DFT results

[r2SCAN+rVV10 on rev-vdW-DF2 geometries] clean Ta-terminated θ-TaN(0001), ordered monolayer of the phosphonic acid C8H19O3P (R-PO(OH)2 → RPO3H* + ½ H2, R = octyl), 4.48 molecules/nm², 1 per cell (remark: this kind of calculation missed its lab check; such changes were mostly too negative): work function change upon coating = -3.60 eV